{"compound": "amorphous Ga2O3", "system": "Ga atom (neighbours O at 1.84, 1.87 and 1.89 Å; nearest metal Ga at 3.01 Å; 1.67 Å from the defect) with the most spin in its sphere at an O vacancy (charge +1; the missing O was bonded to 3 Ga; nearest metals Ga at 1.7 Å, Ga at 2.1 Å, Ga at 2.4 Å, Ga at 3.2 Å and Ga at 3.4 Å)", "method": "LAK on r2SCAN geometries", "remark": "not checked against measurements; a learned potential made the glass; the isotropic part lacks core polarization; this form is never the stable one in HSE06", "isotropic ⁶⁹Ga hyperfine coupling [MHz]": 3787, "principal ⁶⁹Ga hyperfine value (smallest in size) [MHz]": 3706, "principal ⁶⁹Ga hyperfine value (middle in size) [MHz]": 3708, "principal ⁶⁹Ga hyperfine value (largest in size) [MHz]": 3948}
{"compound": "a-GaZnO (Ga:Zn = 5:1)", "system": "Ga atom (neighbours O at 1.82, 1.83, 1.87 and 1.88 Å; nearest metal Ga at 2.97 Å; 4.37 Å from the defect) at an O vacancy (charge +1; the missing O was bonded to 3 Ga; nearest metals Ga at 1.8 Å, Ga at 1.9 Å, Ga at 2.9 Å, Zn at 3.7 Å and Ga at 3.7 Å)", "method": "r2SCAN", "remark": "not checked against measurements; a learned potential made the glass; this method's Ga and In couplings were 30 to 70% too small in two measured radicals; the isotropic part lacks core polarization; this form is never the stable one in HSE06", "isotropic ⁶⁹Ga hyperfine coupling [MHz]": 58.7, "principal ⁶⁹Ga hyperfine value (smallest in size) [MHz]": 55.9, "principal ⁶⁹Ga hyperfine value (middle in size) [MHz]": 56.3, "principal ⁶⁹Ga hyperfine value (largest in size) [MHz]": 64.0}
{"compound": "amorphous InGaZnO4 of low density (5.24 g/cm³)", "system": "Ga atom (neighbours O at 1.80, 1.85, 1.88 and 1.97 Å; nearest metal Zn at 2.94 Å; 4.08 Å from the defect) at an O vacancy (charge +1; the missing O was bonded to 2 In, 1 Ga and 1 Zn; nearest metals Ga at 1.8 Å, Zn at 2.3 Å, In at 2.4 Å, In at 3.1 Å and Ga at 3.7 Å)", "method": "LAK on r2SCAN geometries", "remark": "not checked against measurements; a learned potential made the glass; the isotropic part lacks core polarization; this form is never the stable one in HSE06", "isotropic ⁶⁹Ga hyperfine coupling [MHz]": 77.5, "principal ⁶⁹Ga hyperfine value (smallest in size) [MHz]": 72.1, "principal ⁶⁹Ga hyperfine value (middle in size) [MHz]": 73.0, "principal ⁶⁹Ga hyperfine value (largest in size) [MHz]": 87.2}